Calculated properties

Br substituting for Cl in Cu3TeS3Cl in R3m (1 in 4) was studied in DFT-r2SCAN, where its substitution energy E_sub equals 0.41 eV. Sn2SSe2Te in Pm, #6 was studied in DFT (LDA), where its DOS within ~0.2 eV of E_F equals 0.128 states/eV per atom. A substitutional Mo impurity at the Ta site (Mo_Ta) (site 3 of 3) in Ta3VO10 in Amm2, #38 (1 in 9) was studied in r2SCAN+rVV10, where its net spin magnetic moment per cell equals 1 Bohr magnetons and its maximum site-projected spin moment equals 0.659 Bohr magnetons. Within DFT-HSE06, Ga4AlP2As3 (100) in I-4m2, #119 (7.9 Å film) is found to have an EA of 3.88 eV. CoFe (010) in Cmmm, #65 (8.0 Å film) was studied in RPBE, where its E_vac − E_F equals 4.53 eV. Within DFT-PBEsol, ordered Sb2Te2.5Se0.5 in Cm, #8 is found to have an average volume per atom of 30.7 Å³/atom. Within MACE-MPA-0+D3(BJ) (machine-learned potential), Cd4SSeTe2 in Cm (remark: without LO-TO splitting) is found to have a highest Γ-point phonon frequency of 250 cm-1. Within PET-OMat-S (machine-learned potential), the (110) surface of B2 CoGa in Pm-3m (12.2 Å film) is found to have a surface energy of 1.33 J/m².